According to r²SCAN+SOC, NbRu2Mo5 in I4/mmm has a calculated bandgap of 0.00 eV.

According to GGA-PBEsol, MgZn5S2Te4 in Cm has a calculated bandgap of 1.27 eV.

At the HSE level, NaZnP in P-6m2 shows a calculated bandgap of 1.15 eV.

At the TASK level, Sc2InAlN4 in Cmmm shows a calculated bandgap of 1.75 eV.

At the EV93 level, Hg2Te2Se3S in Cm (+0.75% biaxial strain in the (001) plane) shows a calculated bandgap of 0.60 eV.

According to HSE, Hf3S in R-3c (in the unit cell of Ti3S) has a calculated bandgap of 0.00 eV.

According to HSE, NbTi3Sb2P2 in P3m1 has a calculated bandgap of 0.00 eV.

According to RS-DDH+SOC, MgGeF6 in Fm-3m has a calculated bandgap of 12.16 eV.